Calculated properties

Ga2Al2N3As (P3m1), at 20 GPa by HSE -> cell volume per atom 12 A^3/atom
monoclinic Cd3ZnSe4 (#8) by HSE -> cell volume per atom 27 A^3/atom
tetragonal Ba2InO3Cl (#129) by vdW-DF-C09 -> cell volume per atom 19 A^3/atom
orthorhombic SiTeS (#24) by GGA-PBEsol -> cell volume per atom 27 A^3/atom